Q: What does HSE06 give for V2ZnO4 (No. 160) (spin-polarized, FM)?
A: The magnetic moment is 0.57 μB per atom.

Q: What does PBEsol give for NbWSi3C5 (P3m1)?
A: The volume is 11.5 Å³ per atom.

Task: estimate the GLLB-SC result for Ba3ZnAs2O (P4/mmm) (at 1 GPa).
Answer: electron effective mass 0.46 electron masses

Q: What does BEEF-vdW give for ScPd2Ni (P4/mmm) (spins alternating (100) planes)?
A: The magnetic moment is 0.00 μB per atom.

Q: What does vdW-DF3-opt2 give for Ru2TaMg (No. 225)?
A: The density of states within about 0.2 eV of the Fermi level is 0.732 states/eV per atom, the mean Fermi velocity is 4.155 10⁵ m/s, the shear modulus (Hill average) is 94.20 GPa, the Young's modulus (Hill average) is 245.6 GPa, the elastic constant C11 is 335.2 GPa and the elastic constant C12 is 145.3 GPa.

Task: estimate the LDA+SOC result for CoUP2 (No. 129) (+2% [001] uniaxial strain).
Answer: magnetic moment 0.27 μB per atom

Q: What does RPA@r2SCAN give for H2TaNbO6 (R3)?
A: The formation energy is -2.00 eV per atom.

Q: What does LC-ωPBE give for Pb6Cd4Se4TeS5 (Pm) (-3% uniaxial strain along [100])?
A: The calculated band gap is 4.64 eV.

Q: What does r2SCAN give for PtRhCr2 (No. 65) (remark: not the ground state; doubtful)?
A: The density of states within about 0.2 eV of the Fermi level is 1.090 states/eV per atom, the mean Fermi velocity is 3.108 10⁵ m/s, the shear modulus (Hill average) is 167.3 GPa, the Young's modulus (Hill average) is 421.2 GPa, the Poisson's ratio (Hill average) is 0.259 and the longitudinal speed of sound in a polycrystal is 6.316 km/s.

Q: What does r2SCAN+D3(BJ) give for NiZrAs (No. 63)?
A: The formation energy is -0.59 eV per atom.

Q: What does rSCAN give for Co4RuNb (No. 216) (biaxial ε_∥ = -0.75%, (111) plane)?
A: The density of states within about 0.2 eV of the Fermi level is 0.777 states/eV per atom, the spin polarisation near the Fermi level is -38.94 % and the largest spin moment on one atom is 1.806 μB.

Q: What does PBEsol+DMFT give for NbZrAl4O10 (No. 38)?
A: The calculated band gap is 0.00 eV.